DFT results

When InCuS2 (chalcopyrite, I-42d) is measured, the Debye temperature is 273 K (low-temperature limit, T to 0 K). With r2SCAN meta-GGA, we obtain for CuAu-type InCuS₂ a bulk-to-shear modulus ratio of 2.74, a compressional wave velocity of 4.82 km/s, a shear wave velocity of 2.39 km/s, a mean acoustic wave velocity of 2.68 km/s, a TD of 289 K and a minimum lattice thermal conductivity κ_min of 0.70 W m-1 K-1.
Calculations on the 119Sn Mössbauer spectrum of Li6Eu5Sn9 (Cmcm) with r2SCAN meta-GGA yield a mean IS (vs. CaSnO₃ or SnO₂) of 2.00 mm/s.